First-principles data

| crystal | case | theory | remark | barrier height ΔE‡ referenced to the adsorbed reactant state [eV] | energy of the activated complex with the isolated reactants taken as zero [eV] | E(TS) − E(adsorbed products) [eV] |
|---|---|---|---|---|---|---|
| α-cristobalite SiO2(101) slab with 4.9 single Si–OH groups per square nanometer of surface | reaction O-Pd(acac)* + HCOOH → O-Pd(O2CH)* + Hacac (co-reactant's ligand exchange; following O-H* + Pd(acac)2 → O-Pd(acac)* + Hacac; the grafted Pd is bonded to one O and one OH of the surface), slab area 1.63 nm² per cell | HSE06-D3(BJ)//r2SCAN+rVV10 with a ωB97M-V cluster correction | r2SCAN+rVV10 missed its lab check on barriers | 1.35 | 0.51 | 0.03 |